First-principles data

With DFT (r2SCAN), we obtain for YMn2GeSi (space group I4mm) (remark: doubtful: it includes the strain energy of another functional's geometry) a formation enthalpy of -0.57 eV/atom.
Calculations on Mo6AlSn (space group Pm-3) with DFT (r2SCAN) yield a formation enthalpy of -0.10 eV/atom.
Calculations on ZrGeO4 (space group I41/a) with DFT (PBEsol) yield a formation enthalpy of -2.67 eV/atom.
Calculations on MgBe3S2Te2 (space group Amm2) with DFT (PBEsol) yield a formation enthalpy of -0.68 eV/atom.
Calculations on Ga2Al2P3Bi (space group P3m1) with hybrid DFT (HSE06) yield a formation enthalpy of -0.39 eV/atom.
With DFT (PBEsol), we obtain for Ba2Ca4HfO8 (space group I4/mmm) a formation enthalpy of -2.92 eV/atom.
Calculations on HfTaNbCu (space group F-43m) with rSCAN yield a formation enthalpy of 0.10 eV/atom.
With rVV10, we obtain for LiS8 (space group P-1) a formation enthalpy of -0.29 eV/atom.